DFT results

Formula	Symmetry	Case	Method	Remark	Result
Lu2NiSn6	Cmmm	r2SCAN structure, axes a < c < b	r²SCAN + SOC + Boltzmann transport with a constant mean free path	the same calculation in r2SCAN missed its lab check; a component's sign depends on the scattering that is assumed; so anisotropic that a polycrystal's value can lie far from the mean	normal Hall coefficient at 295 K (low field along a, negative for n-type conduction) 6.09 ×10⁻¹⁰ m³/C; ordinary Hall coefficient R0 at 295 K in a weak field parallel to b (negative for electron-like carriers) 1.88 ×10⁻¹⁰ m³/C; low-field ordinary Hall coefficient RH at 295 K for B ∥ c 4.02 ×10⁻¹⁰ m³/C; directionally averaged low-field Hall coefficient R0 at T = 295 K 4.00 ×10⁻¹⁰ m³/C
AgCdSb	F-43m	-	r²SCAN + Boltzmann transport with electron-phonon scattering	this method missed its lab check on Hall coefficients for a constant mean free path; without dispersion, so weakly bound layers or chains may lie too far apart	normal Hall coefficient at 295 K (low field, negative for n-type conduction) 0.576 ×10⁻¹⁰ m³/C; phonon-limited Hall mobility μH at 295 K 1.4 cm²/(V s)
ZrReSi	P6̄2m, #189	after r2SCAN structural relaxation	PBEsol + Boltzmann transport with a constant mean free path	the same calculation in r2SCAN missed its lab check; so anisotropic that a polycrystal's value can lie far from the mean	normal Hall coefficient at 295 K (low field along a, negative for n-type conduction) 8.04 ×10⁻¹⁰ m³/C; low-field ordinary Hall coefficient RH at 295 K for B ∥ c 32.0 ×10⁻¹⁰ m³/C; directionally averaged low-field Hall coefficient R0 at T = 295 K 16.0 ×10⁻¹⁰ m³/C
Pt₃Bi₂Se₂	I2₁3, #199	after r2SCAN structural relaxation	PBEsol + Boltzmann transport with a constant relaxation time	the same calculation in r2SCAN missed its lab check on Hall coefficients for a constant mean free path	normal Hall coefficient at 295 K (low field, negative for n-type conduction) 9.31 ×10⁻¹⁰ m³/C
La₃Ir₂	R3̄, #148	after r2SCAN structural relaxation	LAK + Boltzmann transport with a constant mean free path	the same calculation in r2SCAN missed its lab check; the structure isn't fully relaxed	normal Hall coefficient at 295 K (low field along a, negative for n-type conduction) -2.41 ×10⁻¹⁰ m³/C; low-field ordinary Hall coefficient RH at 295 K for B ∥ c -8.58 ×10⁻¹⁰ m³/C; directionally averaged low-field Hall coefficient R0 at T = 295 K -4.47 ×10⁻¹⁰ m³/C
Mg₃Au	P6₃/mmc, #194	after r2SCAN structural relaxation	r²SCAN + Boltzmann transport with a constant relaxation time	this method missed its lab check on Hall coefficients for a constant mean free path	normal Hall coefficient at 295 K (low field along a, negative for n-type conduction) 2.73 ×10⁻¹⁰ m³/C; low-field ordinary Hall coefficient RH at 295 K for B ∥ c 2.12 ×10⁻¹⁰ m³/C; directionally averaged low-field Hall coefficient R0 at T = 295 K 2.53 ×10⁻¹⁰ m³/C
Ni₂SbTe₂	P6₃/mmc, #194	after r2SCAN structural relaxation	r²SCAN + Boltzmann transport with a constant mean free path	this method missed its lab check; without dispersion, so weakly bound layers or chains may lie too far apart; a component's sign depends on the scattering that is assumed; the bands' parts of the mean Hall coefficient nearly cancel, so unequal scattering could change even its sign; so anisotropic that a polycrystal's value can lie far from the mean	normal Hall coefficient at 295 K (low field along a, negative for n-type conduction) -0.476 ×10⁻¹⁰ m³/C; low-field ordinary Hall coefficient RH at 295 K for B ∥ c 5.67 ×10⁻¹⁰ m³/C; directionally averaged low-field Hall coefficient R0 at T = 295 K 1.57 ×10⁻¹⁰ m³/C
B82-Zr2Al	P63/mmc	-	r²SCAN + Boltzmann transport with electron-phonon scattering	this method missed its lab check on Hall coefficients for a constant mean free path	normal Hall coefficient at 295 K (low field along a, negative for n-type conduction) 0.617 ×10⁻¹⁰ m³/C; low-field ordinary Hall coefficient RH at 295 K for B ∥ c 5.29 ×10⁻¹⁰ m³/C; directionally averaged low-field Hall coefficient R0 at T = 295 K 2.17 ×10⁻¹⁰ m³/C; phonon-limited Hall mobility at 295 K from direction-averaged transport coefficients 3.8 cm²/(V s)